First-principles data

crystal  space group  theory  largest longitudinal piezoelectric stress coefficient e [C/m²]  largest longitudinal piezoelectric strain coefficient d [pC/N]  largest longitudinal piezoelectric voltage coefficient g [mV m/N]  largest piezoelectric shear coefficient of any cut [pC/N]  hydrostatic piezoelectric coefficient [pC/N]  largest coupling k² of a plate's longitudinal thickness vibration [%]
Na2S  P63mc  PBEsol  1.53  133.3  423.3  109.7  105.5  59.2
Li2CaSnS4  I-42m  PBEsol  0.69  21.7  136.9  77.3  0.0  5.4